[GGA-PBEsol] HfTi3O8 [C222], N substituting for O (site 1 of 3), 1 in 24: lattice constant a = 5.409 Å, lattice constant b = 9.835 Å, lattice constant c = 5.420 Å, mean distance from the doped site to its 3 nearest neighbours = 2.053 Å, change in volume per atom = 0.300 %
[optB88-vdW] Pt₅S₂Se₈ [No. 12]: formation energy = -0.40 eV/atom
[WC] Ba₂SnPbZr₄O₁₂ [No. 38] (remark: doubtful): hole mass (harmonic mean over directions) = 1.157 m_e
[r2SCAN+D3(BJ)] matlockite-type CaHBr, atomically thin sheet, 1 monolayer: electron affinity = 2.42 eV